Computed values

## clean m-HfO2(-111), I atom (in I3Si; bonded to Si) of reacted SiI4 (split into I3Si (on Hf and O) and I (on Hf)), surface coverage 0.76 nm⁻²
HSE06 ΔSCF on r²SCAN+rVV10 geometries results
remark: not checked against measurements; other products may be lower
I 3d5/2 binding energy shift relative to I bonded to Si in gas-phase SiI4: -0.57 eV